Calculated properties

[LAK on r2SCAN geometries] reduced-density amorphous InGaZnO4 (ρ = 5.24 g cm⁻³), O atom (neighbours In at 2.05 Å (which has 3 O), In at 2.05 Å (5 O), In at 2.14 Å (5 O); 2.2 Å from the defect) at an O vacancy (charge +1; the missing O was bonded to 3 In and 1 Zn; nearest metals In at 1.6 Å, In at 2.0 Å, In at 2.8 Å, Zn at 2.8 Å and Zn at 3.3 Å) (remark: not checked against measurements; a learned potential made the glass; this form is never the stable one in HSE06): ¹⁷O a_iso = -31.0 MHz, smallest-magnitude principal value of the ¹⁷O hyperfine tensor = -19.9 MHz, ¹⁷O hyperfine principal value (intermediate in magnitude) = -20.2 MHz, ¹⁷O HFC tensor principal value of greatest magnitude = -52.9 MHz
[HSE06 on r2SCAN geometries] a-In-Zn-O (cation ratio In:Zn = 2:1), O atom (neighbours Zn at 2.10 Å (which has 4 O), In at 2.10 Å (5 O), In at 2.15 Å (5 O); 3.13 Å from the defect) at an O vacancy (charge +1; the missing O was bonded to 4 In; nearest metals In at 1.7 Å, In at 2.4 Å, In at 2.5 Å, In at 2.8 Å and Zn at 3.6 Å) (remark: not checked against measurements; a learned potential made the glass; it may ionize in a larger cell; this form is never the stable one in HSE06): ¹⁷O a_iso = -58.4 MHz, smallest-magnitude principal value of the ¹⁷O hyperfine tensor = -45.3 MHz, ¹⁷O hyperfine principal value (intermediate in magnitude) = -47.0 MHz, ¹⁷O HFC tensor principal value of greatest magnitude = -82.8 MHz